We ran r2SCAN with spin–orbit coupling on holes in Al2Se3 [Cc] and found that its thermoelectric power at 600 K and a carrier density of 1e+18 cm⁻³ is 701 μV/K, its thermoelectric power at 600 K and a carrier density of 1e+19 cm⁻³ is 503 μV/K, its thermoelectric power at 600 K and a carrier density of 1e+20 cm⁻³ is 306 μV/K and its thermoelectric power at 600 K and a carrier density of 1e+21 cm⁻³ is 121 μV/K.

When negative charge carriers (e⁻) in CuScHfSe4 [Imma] is calculated with r2SCAN with spin–orbit coupling (remark: The undoped crystal's own electrons and holes change the coefficient by 10 μV/K or more up to 10¹⁹ per cm³ at 300 K, up to 10¹⁹ at 600 K and up to 10²⁰ at 900 K, and the second set's often at heavier doping and lower temperature too. Those values hang on the gap, and on giving electrons and holes the same relaxation time. r2SCAN usually makes a gap too narrow. HSE06 gives these bands a gap of 0.47 eV), the thermoelectric power at 600 K and a carrier density of 1e+18 cm⁻³ is -10 μV/K, the thermoelectric power at 600 K and a carrier density of 1e+19 cm⁻³ is -47 μV/K and the thermoelectric power at 600 K and a carrier density of 1e+20 cm⁻³ is -92 μV/K.